* bare Ru(0001) vs. methylated a-SiO2 as a SiOCH model (2.8 nm⁻² Si-CH3, 1.4 nm⁻² OH), initial uptake of tricarbonyl(trimethylenemethane)ruthenium after the inhibitor benzotriazole (100 Pa; a full layer wherever it stays), precursor at 10 Pa: transition-state theory on optB88-vdW//r2SCAN+rVV10 (no better than guessing on published processes) (remark: r2SCAN+rVV10 missed its lab check on sticking probabilities; first steps on ideal surfaces, not a film's selectivity; one patch of a glass that a learned potential made; the limits are for a further step that takes 1 s or no time; the slab may have a lower form; this approach missed its lab check on selectivity; uptake on Ru(0001) is rough; uptake on SiOCH may be too low) lower limit of log10 of the uptake rate on Ru(0001) over that on SiOCH (250 °C) 7.5, lower limit of log10 of the uptake rate on Ru(0001) over that on SiOCH (350 °C) 7.0, upper limit of log10 of the uptake rate on Ru(0001) over that on SiOCH (250 °C) 9.1, upper limit of log10 of the uptake rate on Ru(0001) over that on SiOCH (350 °C) 10.5